Within SCAN+rVV10, rhombohedral Ba2PdRh in R3m is found to have an average volume per atom of 36.6 Å³/atom.